Calculated properties

rev-vdW-DF2//r²SCAN+rVV10 run on amorphous SiO2 with 4.1 OH per nm², etch step (*O)2Si(OH)2 + HF(g) → (*O)2SiF(OH) + H2O(g) (HF replacing OH, with a neighbouring group of the surface as the proton's relay), at a site where one Si atom starts bonded to O at 1.60, O at 1.63, O at 1.64, O at 1.64 Å, 1.45 nm² cell (remark: not checked against measurements; a better way to the gas may need less; one patch of a glass that a learned potential made; one site of one small amorphous model; the surface is metastable, as it has a lower form) finished: product desorption energy = 0.14 eV